First-principles data

| crystal | system | method | remark | initial-state In 1s core-level binding energy shift relative to the In average in the defect-free film [eV] | change in the atom's initial-state In 1s binding energy on introducing the defect [eV] |
|---|---|---|---|---|---|
| amorphous In-Ga-Zn oxide (In:Ga:Zn = 2:2:1) | In atom (bonded to 6 O; 3.20 Å from the defect) at interstitial H (charge -1; as H on metal; nearest metals Zn at 1.9 Å, In at 1.9 Å, In at 2.1 Å, In at 3.2 Å and In at 3.3 Å) | r2SCAN meta-GGA | not checked against measurements; a learned potential made the glass; usually not the lowest form at this charge; without the cell's charged background, about 0.2 eV higher per unit of positive charge; with the core hole its sign may differ | -0.53 | -0.29 |
| InGaZnO$_4$ (amorphous, quench rate = 3 K/ps) | In atom (bonded to 6 O; 2.50 Å from the defect) at interstitial H (charge -1; as H on metal; nearest metals Zn at 1.6 Å, Zn at 1.9 Å, In at 2.5 Å, Zn at 2.7 Å and In at 2.8 Å) | r2SCAN meta-GGA | not checked against measurements; a learned potential made the glass; usually not the lowest form at this charge; includes a lasting rearrangement of the glass; without the cell's charged background, about 0.2 eV higher per unit of positive charge; with the core hole its sign may differ | 0.09 | 0.07 |
| a-In–Ga–Zn–O with cation ratio In:Ga:Zn = 10:1:1 | In atom (bonded to 6 O; to 5 O without the defect; 2.72 Å from the defect) at interstitial H (charge +1; as a hydroxyl; nearest metals Zn at 2.2 Å, In at 2.5 Å, In at 2.6 Å, In at 2.7 Å and In at 2.9 Å) | r2SCAN meta-GGA | not checked against measurements; a learned potential made the glass; without the cell's charged background, about 0.2 eV higher per unit of positive charge; with the core hole its sign may differ | 0.01 | 0.04 |
| a-In–Ga–Zn–O with cation ratio In:Ga:Zn = 5:1:6 | In atom (bonded to 7 O; 3.91 Å from the defect) at an O vacancy holding two H (charge +2; as one H on metal and a hydroxyl; the missing O was bonded to 1 In and 3 Zn; nearest metals Zn at 1.8 Å, In at 2.0 Å, Zn at 2.4 Å, Zn at 2.4 Å and In at 3.6 Å) | r2SCAN meta-GGA | not checked against measurements; a learned potential made the glass; includes a lasting rearrangement of the glass; without the cell's charged background, about 0.2 eV higher per unit of positive charge; with the core hole its sign may differ | 0.15 | 0.13 |
| amorphous In-Ga oxide (In:Ga = 3:1) | In atom (bonded to 5 O and 1 H; to 6 O without the defect; 2.05 Å from the defect) at an O vacancy holding two H (charge +2; as one H on metal and a hydroxyl; the missing O was bonded to 2 In and 2 Ga; nearest metals Ga at 2.0 Å, In at 2.2 Å, Ga at 2.2 Å, In at 2.7 Å and Ga at 3.4 Å) | r2SCAN meta-GGA | not checked against measurements; a learned potential made the glass; without the cell's charged background, about 0.2 eV higher per unit of positive charge; with the core hole its sign may differ | 0.29 | 0.43 |
| amorphous In-Ga oxide (In:Ga = 1:2) | In atom (with a share of the trapped electrons; neighbours O at 2.13, 2.23, 2.32 and 2.64 Å; nearest metal In at 2.88 Å; 2.04 Å from the defect) at an O vacancy holding one H (charge -1; as H on metal; the missing O was bonded to 4 In; nearest metals In at 2.0 Å, In at 2.1 Å, In at 2.2 Å, In at 2.8 Å and Ga at 3.3 Å) | r2SCAN meta-GGA | not checked against measurements; a learned potential made the glass; metals trap two of the electrons, and in HSE06 such forms are almost never as stable as charge +1; without the cell's charged background, about 0.2 eV higher per unit of positive charge; with the core hole its sign may differ | 0.55 | 0.19 |
| a-In–Ga–Zn–O with cation ratio In:Ga:Zn = 3:2:1 | In atom (bonded to 5 O; to 6 O without the defect; 2.33 Å from the defect) at an O vacancy (charge 0; the missing O was bonded to 3 In and 1 Ga; nearest metals In at 1.4 Å, Ga at 2.1 Å, In at 2.3 Å, In at 2.6 Å and Zn at 3.3 Å) | r2SCAN meta-GGA | not checked against measurements; a learned potential made the glass; it may ionize in a larger cell; with the core hole its sign may differ | -0.32 | 0.29 |
| a-In–Ga–Zn–O with cation ratio In:Ga:Zn = 4:1:1 | In atom (bonded to 4 O; to 6 O without the defect; 3.20 Å from the defect) at an O vacancy holding two H (charge +2; as one H on metal and a hydroxyl; the missing O was bonded to 4 In; nearest metals In at 2.1 Å, In at 2.2 Å, In at 2.3 Å, In at 2.7 Å and In at 3.6 Å) | r2SCAN meta-GGA | not checked against measurements; a learned potential made the glass; includes a lasting rearrangement of the glass; without the cell's charged background, about 0.2 eV higher per unit of positive charge; with the core hole its sign may differ | 0.47 | 0.35 |
| a-In–Ga–Zn–O with cation ratio In:Ga:Zn = 1:2:1 | In atom (bonded to 4 O; to 5 O without the defect; 1.78 Å from the defect) at an O vacancy (charge +2; the missing O was bonded to 1 In and 2 Ga; nearest metals In at 1.8 Å, Ga at 2.1 Å, Ga at 2.9 Å, Zn at 3.2 Å and Ga at 3.3 Å) | r2SCAN meta-GGA | not checked against measurements; a learned potential made the glass; without the cell's charged background, about 0.2 eV higher per unit of positive charge; with the core hole its sign may differ | 0.54 | 0.61 |
| a-In–Ga–Zn–O with cation ratio In:Ga:Zn = 3:1:2 | In atom (bonded to 5 O; 2.63 Å from the defect) at an O vacancy (charge +2; the missing O was bonded to 2 In and 1 Zn; nearest metals Zn at 2.0 Å, In at 2.3 Å, In at 2.6 Å, Ga at 3.2 Å and Zn at 3.3 Å) | r2SCAN meta-GGA | not checked against measurements; a learned potential made the glass; without the cell's charged background, about 0.2 eV higher per unit of positive charge; with the core hole its sign may differ | 0.32 | 0.54 |
| a-In–Ga–Zn–O with cation ratio In:Ga:Zn = 2:1:1 | In atom (bonded to 6 O; 3.94 Å from the defect) at an O vacancy holding one H (charge +1; as H on metal; the missing O was bonded to 2 Ga and 1 Zn; nearest metals Ga at 1.9 Å, Zn at 1.9 Å, Ga at 2.4 Å, Ga at 2.4 Å and Ga at 3.4 Å) | r2SCAN meta-GGA | not checked against measurements; a learned potential made the glass; without the cell's charged background, about 0.2 eV higher per unit of positive charge; with the core hole its sign may differ | 0.30 | 0.05 |
| amorphous In-Ga-Zn oxide (In:Ga:Zn = 3:1:1) | In atom (bonded to 5 O; 3.78 Å from the defect) at an O vacancy holding two H (charge +2; as one H on metal and a hydroxyl; the missing O was bonded to 1 In and 3 Zn; nearest metals In at 2.0 Å, Zn at 2.1 Å, Zn at 2.3 Å, Zn at 2.8 Å and Zn at 3.1 Å) | r2SCAN meta-GGA | not checked against measurements; a learned potential made the glass; without the cell's charged background, about 0.2 eV higher per unit of positive charge; with the core hole its sign may differ | 0.14 | 0.05 |
| amorphous In-Ga-Zn oxide (In:Ga:Zn = 4:2:3) | In atom (bonded to 5 O; 3.55 Å from the defect) at an O vacancy (charge 0; the missing O was bonded to 1 In, 1 Ga and 1 Zn; nearest metals Ga at 1.5 Å, In at 1.7 Å, Zn at 2.3 Å, In at 3.2 Å and Zn at 3.4 Å) | r2SCAN meta-GGA | not checked against measurements; a learned potential made the glass; with the core hole its sign may differ | -0.07 | 0.11 |
| a-In–Ga–Zn–O with cation ratio In:Ga:Zn = 1:3:2 | In atom (bonded to 5 O; 2.66 Å from the defect) at an O vacancy (charge +2; the missing O was bonded to 2 In, 1 Ga and 1 Zn; nearest metals Ga at 2.1 Å, In at 2.3 Å, Zn at 2.5 Å, In at 2.7 Å and Ga at 3.6 Å) | r2SCAN meta-GGA | not checked against measurements; a learned potential made the glass; includes a lasting rearrangement of the glass; without the cell's charged background, about 0.2 eV higher per unit of positive charge; with the core hole its sign may differ | 0.55 | 0.36 |
| a-In–Ga–Zn–O with cation ratio In:Ga:Zn = 5:1:3 | In atom (bonded to 5 O; 3.64 Å from the defect) at an O vacancy holding two H (charge +2; as one H on metal and a hydroxyl; the missing O was bonded to 3 In and 1 Ga; nearest metals Ga at 1.8 Å, In at 2.3 Å, In at 2.3 Å, In at 2.3 Å and In at 3.5 Å) | r2SCAN meta-GGA | not checked against measurements; a learned potential made the glass; without the cell's charged background, about 0.2 eV higher per unit of positive charge; with the core hole its sign may differ | -0.15 | -0.03 |
| amorphous In-Zn mixed oxide with a molar In-to-Zn ratio of 5:1 | In atom (with a share of the trapped electrons; neighbours O at 2.12, 2.16 and 2.32 Å; nearest metal In at 2.82 Å; 2.87 Å from the defect) at interstitial H (charge -1; as a hydroxyl; nearest metals In at 2.4 Å, In at 2.6 Å, In at 2.6 Å, In at 2.9 Å and In at 3.0 Å) | r2SCAN meta-GGA | not checked against measurements; a learned potential made the glass; it may ionize in a larger cell; metals trap two of the electrons, and in HSE06 such forms are almost never as stable as charge +1; includes a lasting rearrangement of the glass; without the cell's charged background, about 0.2 eV higher per unit of positive charge; with the core hole its sign may differ | 0.38 | 0.34 |